DFT results

We ran GGA-PBEsol on amorphous Ni3Si (a-Ni3Si) (melt-quench structure, spins initialised parallel) (remark: one sample is partly crystalline; a learned potential made the glass) and found that its minimum Si–Si pair distance r_min is 2.45 Å, its minimum Si–Ni interatomic distance is 2.14 Å and its minimum Ni–Ni pair distance r_min is 2.27 Å.